Simulation summary

DFT (r2SCAN) predicts that one N atom replacing one O atom in amorphous In-Ga oxide (In:Ga atomic ratio 2:1) (charge 0, with N bonded to Ga at 1.89 Å, In at 2.06 Å, In at 2.12 Å) (remark: a learned potential made the glass) has a q_Bader of that N of -1.12 e.
DFT (r2SCAN) gives a single N-for-O substitution in a low-density model of amorphous InGaZnO4 at 4.75 g/cm³ (charge 0, with N bonded to Ga at 1.86 Å, In at 2.09 Å, In at 2.13 Å) (remark: a learned potential made the glass) a q_Bader of that N of -1.14 e.
DFT (r2SCAN) gives one N atom replacing one O atom in amorphous In-Ga oxide (In:Ga atomic ratio 1:2) (charge 0, with N bonded to Ga at 1.88 Å, In at 2.15 Å, In at 2.21 Å) (remark: a learned potential made the glass) a q_Bader of that N of -1.12 e.
DFT (r2SCAN) gives N on O's site in amorphous In-Ga-Zn oxide (In:Ga:Zn = 3:1:1) (charge 0, with N bonded to Ga at 2.00 Å, In at 2.25 Å, In at 2.27 Å, In at 2.41 Å) (remark: a learned potential made the glass) a q_Bader of that N of -1.26 e.
DFT (r2SCAN) predicts that a substitutional nitrogen impurity (N_O) in amorphous In-Ga-Zn-O of composition In:Ga:Zn = 4:1:1 (charge 0, with N bonded to In at 2.08 Å, In at 2.21 Å, In at 2.22 Å) (remark: a learned potential made the glass) has a q_Bader of that N of -1.11 e.
DFT (r2SCAN) predicts that one N atom replacing one O atom in amorphous Ga-Zn oxide (Ga:Zn atomic ratio 1:1) (charge 0, with N bonded to Ga at 1.92 Å, Ga at 1.93 Å, Ga at 1.99 Å) (remark: a learned potential made the glass) has a q_Bader of that N of -1.17 e.
DFT (r2SCAN) gives a substitutional nitrogen impurity (N_O) in amorphous In-Ga-Zn-O of composition In:Ga:Zn = 2:3:1 (charge 0, with N bonded to Ga at 1.90 Å, Ga at 1.97 Å, In at 2.17 Å) (remark: a learned potential made the glass) a q_Bader of that N of -1.16 e.
DFT (r2SCAN) predicts that a substitutional nitrogen impurity (N_O) in amorphous In-Ga-Zn-O of composition In:Ga:Zn = 1:3:2 (charge 0, with N bonded to Ga at 1.89 Å, In at 2.10 Å, In at 2.14 Å) (remark: a learned potential made the glass) has a q_Bader of that N of -1.15 e.